- ZrTiNi2Si2 (P-4m2): DFT-PBEsol (remark: without LO-TO splitting) maximum zone-center phonon frequency (no LO-TO splitting) 383 cm-1
- Ir2Ga5 (C2/c): DFT-PBEsol (remark: without LO-TO splitting) maximum zone-center phonon frequency (no LO-TO splitting) 288 cm-1
- CoAgAl (P3m1): EAM (force field) (remark: without LO-TO splitting) maximum zone-center phonon frequency (no LO-TO splitting) 298 cm-1
- C2H2N6O4 (P21/c), under 4 GPa pressure: r2SCAN+D3(BJ) (remark: without LO-TO splitting) maximum zone-center phonon frequency (no LO-TO splitting) 3217 cm-1
- WRu2Co (R-3m): PET-OMat-S (machine-learned potential) (remark: without LO-TO splitting) maximum zone-center phonon frequency (no LO-TO splitting) 227 cm-1
- K2AlGaS4 (C2): DFT-r2SCAN (remark: without LO-TO splitting) maximum zone-center phonon frequency (no LO-TO splitting) 492 cm-1
- Ca2AsI (P3m1): DFT-PBEsol (remark: without LO-TO splitting) maximum zone-center phonon frequency (no LO-TO splitting) 235 cm-1
- CaPt2ZnGa (P4/nmm): PET-OMat-S (machine-learned potential) (remark: without LO-TO splitting) maximum zone-center phonon frequency (no LO-TO splitting) 248 cm-1